tetragonal In2Ru4Lu3Y3 (I4/mmm) by HSE -> electronic density of states near the Fermi level (within about 0.4 eV) 0.391 states/eV per atom, highest Gamma-point phonon wavenumber of the calculated cell 198.8 cm^-1
tetragonal Ag2Au4YLa5 (I4mm) by AM05 -> electronic density of states near the Fermi level (within about 0.4 eV) 0.958 states/eV per atom
trigonal Re3TaS4Se4 (P3m1) by rVV10 -> electronic density of states near the Fermi level (within about 0.4 eV) 0.748 states/eV per atom, spin polarisation of the electronic states near the Fermi level 4.89 %, shear modulus (VRH average) 13.97 GPa, polycrystalline Young's modulus (Hill) 38.19 GPa, elastic stiffness coefficient c11 98.96 GPa, elastic stiffness coefficient c12 83.88 GPa
TaTi2AlB8 (P6/mmm) by GGA-PBEsol -> electronic density of states near the Fermi level (within about 0.4 eV) 0.207 states/eV per atom, shear modulus (VRH average) 191.3 GPa, polycrystalline Young's modulus (Hill) 457.1 GPa, elastic stiffness coefficient c11 626.3 GPa, elastic stiffness coefficient c12 89.72 GPa, elastic stiffness coefficient c13 101.6 GPa
orthorhombic ZrMoHfCN2 (Cmcm) by TM -> electronic density of states near the Fermi level (within about 0.4 eV) 0.541 states/eV per atom
γ′-Fe4N (Pm-3m) by r²SCAN -> electronic density of states near the Fermi level (within about 0.4 eV) 0.663 states/eV per atom, spin polarisation of the electronic states near the Fermi level -74.40 %, highest Gamma-point phonon wavenumber of the calculated cell 706.1 cm^-1, max. atomic spin moment m_s 3.093 Bohr magnetons; vs observed: ordered moment 2 μB (perovskite type, for Fe, Fe(f) site)
rhombohedral BiY6O12 (R-3) by vdW-DF3-opt1 -> electronic density of states near the Fermi level (within about 0.4 eV) 0.577 states/eV per atom
orthorhombic Mn3V6Ti2Hf (Immm), (001)-plane biaxial strain: -3.6%, cell clamped out of plane by GGA-PBEsol -> electronic density of states near the Fermi level (within about 0.4 eV) 0.966 states/eV per atom, strain energy per atom 51.05 meV per atom, avg. in-plane stress (+ = tension) -18.62 GPa
orthorhombic ZnCo2Si (Cmmm) by LDA -> electronic density of states near the Fermi level (within about 0.4 eV) 0.496 states/eV per atom
orthorhombic TiN (titanium mononitride) (Cmcm), using the MoN cell parameters by GGA-PBEsol -> electronic density of states near the Fermi level (within about 0.4 eV) 0.612 states/eV per atom
cubic ZnMn4Hf (F-43m) by PBEsol+SOC -> electronic density of states near the Fermi level (within about 0.4 eV) 1.269 states/eV per atom
orthorhombic InKS (Pnma) by HSE -> electronic density of states near the Fermi level (within about 0.4 eV) 0.125 states/eV per atom, shear modulus (VRH average) 10.62 GPa, polycrystalline Young's modulus (Hill) 28.56 GPa, ν_H 0.344, polycrystalline P-wave velocity 3.462 km/s, aggregate shear-wave velocity V_S 1.687 km/s
tetragonal Sn2Ir3CoSc6 (I4mm) by HSE -> electronic density of states near the Fermi level (within about 0.4 eV) 0.310 states/eV per atom, spin polarisation of the electronic states near the Fermi level 2.21 %, max. atomic spin moment m_s 1.762 Bohr magnetons
orthorhombic Al3MgBa (F222) by r²SCAN+D3(BJ)-ATM -> electronic density of states near the Fermi level (within about 0.4 eV) 0.344 states/eV per atom
Nb10SnPb (C2/m), -0.75% uniaxial strain along [100] by GGA-PBEsol -> electronic density of states near the Fermi level (within about 0.4 eV) 0.830 states/eV per atom, strain energy per atom 0.391 meV per atom, axial stress under uniaxial loading (tensile positive) -1.085 GPa
tetragonal FeS (ferrous sulfide) (P4/nmm) by HSE06+D3(BJ) -> electronic density of states near the Fermi level (within about 0.4 eV) 0.290 states/eV per atom
rhombohedral Pt2Mo3Ta3 (R32) by r²SCAN -> electronic density of states near the Fermi level (within about 0.4 eV) 0.940 states/eV per atom, shear modulus (VRH average) 109.0 GPa, polycrystalline Young's modulus (Hill) 286.8 GPa, highest Gamma-point phonon wavenumber of the calculated cell 263.3 cm^-1, ν_H 0.315, polycrystalline P-wave velocity 5.107 km/s
trigonal Ga5InPSb5 (P3m1), using the InGa5PAs5 cell parameters by r²SCAN -> electronic density of states near the Fermi level (within about 0.4 eV) 0.078 states/eV per atom
delafossite PdRhO2 by optB88-vdW -> electronic density of states near the Fermi level (within about 0.4 eV) 0.286 states/eV per atom
Si5C (P-6m2), -3% uniaxial strain along [1-100], other dimensions held by AM05 -> electronic density of states near the Fermi level (within about 0.4 eV) 0.150 states/eV per atom
monoclinic CuCoLaLi (C2) by r²SCAN -> electronic density of states near the Fermi level (within about 0.4 eV) 0.558 states/eV per atom, highest Gamma-point phonon wavenumber of the calculated cell 314.5 cm^-1
rhombohedral Sn3Cd5Se8 (R-3m) by r²SCAN+SOC -> electronic density of states near the Fermi level (within about 0.4 eV) 0.136 states/eV per atom
monoclinic Pt3Ru6NbTa2 (C2/m), pressurized to 4 GPa by GGA-PBEsol -> electronic density of states near the Fermi level (within about 0.4 eV) 0.715 states/eV per atom
tetragonal Zn6AuCd3Rh2 (I4mm) by HSE -> electronic density of states near the Fermi level (within about 0.4 eV) 0.251 states/eV per atom
BaCaNi2Ru2Ge4 (C222) by HSEsol -> electronic density of states near the Fermi level (within about 0.4 eV) 0.281 states/eV per atom, energy relative to the composition-weighted average of CaNiRuGe2 and BaNiRuGe2 in their I-4m2 forms 40.22 meV per atom
Ca4TeSBr2 (P2/m) by GGA-PBEsol -> electronic density of states near the Fermi level (within about 0.4 eV) 0.465 states/eV per atom, shear modulus (VRH average) 21.76 GPa, polycrystalline Young's modulus (Hill) 54.40 GPa, highest Gamma-point phonon wavenumber of the calculated cell 257.9 cm^-1, ν_H 0.250, polycrystalline P-wave velocity 4.150 km/s
La4O (Pm-3m) by optB88-vdW -> electronic density of states near the Fermi level (within about 0.4 eV) 1.157 states/eV per atom
trigonal Cu3Mg3S4Te2 (P3m1), pressurized to 4 GPa by rev-vdW-DF2 -> electronic density of states near the Fermi level (within about 0.4 eV) 0.540 states/eV per atom
monoclinic Al2In4NSb5 (Pm) by LDA -> electronic density of states near the Fermi level (within about 0.4 eV) 0.171 states/eV per atom
tetragonal Au2ScZr (P4mm) by revTPSS -> electronic density of states near the Fermi level (within about 0.4 eV) 0.936 states/eV per atom
Ti5NbC3N3 (P3m1) by HISS -> electronic density of states near the Fermi level (within about 0.4 eV) 0.252 states/eV per atom
rhombohedral Cu3Pd2NiP6 (R-3) by HSE -> electronic density of states near the Fermi level (within about 0.4 eV) 0.270 states/eV per atom, highest Gamma-point phonon wavenumber of the calculated cell 344.1 cm^-1, energy relative to the composition-weighted average of NiCuP2 and PdCuP2 in their P-3m1 forms 10.75 meV per atom